DFT results

| Compound | System | Method | 50% thermal conductivity accumulation frequency [cm-1] | 90% thermal conductivity accumulation frequency [cm-1] |
|---|---|---|---|---|
| nickelaustinite (CaNi(AsO4)(OH)) | for T = 600 K | r2SCAN+U | 66 | 132 |